First-principles data

[r²SCAN] LuAu2 in I4/mmm, tetragonal: calculated VBM–CBM gap = 0.00 eV